DFT results

Within GFN1-xTB (tight binding), CuAu-ordered GaAs0.5P0.5 in P-4m2 is found to have an energy of mixing from GaP and GaAs in the F-43m structure of -20.50 meV/atom.
Within WC, ordered GaAs0.75P0.25 in P-43m is found to have an energy of mixing from GaP and GaAs in the F-43m structure of 5.154 meV/atom.